| Formula | Symmetry | observed | Theory | Result |
|---|---|---|---|---|
| triclinic OsSi4As4 | P1, #1 | - | r2SCAN | electron effective mass at 18° from [101] 0.30 m0; electron effective mass at 6° from [11−1] 0.52 m0; electron effective mass at 13° from [1−10] 0.73 m0 |
| orthorhombic ZnZr3N | Cmcm, #63 | - | r2SCAN | Im ε_inter at ħω = 3 eV 11; Im ε_inter at ħω = 5 eV 8.1 |
| tetragonal PtSr2Ba2 | P4/mmm, #123 | - | r2SCAN | Im ε_inter at ħω = 0.5 eV 27; Im ε_inter at ħω = 0.75 eV 30; Im ε_inter at ħω = 1 eV 23; Im ε_inter at ħω = 1.25 eV 20; Im ε_inter at ħω = 1.5 eV 16; Im ε_inter at ħω = 2 eV 6.9 |
| trigonal As2Se3 | P-31c, #163 | As2Se3 (amorphous): density = 4.63 g/cm³ | r2SCAN+rVV10 | crystallographic density Dx 5.29 g/cc |